Sr2ScNbO6 (Fm-3m)
functional: MACE-MPA-0+D3(BJ) (machine-learned potential)
remark: without LO-TO splitting
top zone-centre optical mode: 830 cm^-1